Calculated properties

Task: estimate the GGA-PBEsol result for a (110)-oriented slab of GdPdBi (~12 Å thick, outermost Gd replaced by Ce).
Answer: net spin moment 1.53 μB/atom

Task: estimate the PBEsol+SOC result for CoNi$_{5}$ [P2/m].
Answer: net spin moment 0.78 μB/atom